Calculated properties

When Na2HCl (P4/mmm, No. 123) is calculated with DFT-LDA (remark: doubtful), the CBM effective mass is 0.45 m_e.
We ran DFT (PBEsol) on Al2In2Cu4S6TeSe (P1, No. 1) and found that its CBM effective mass is 0.12 m_e.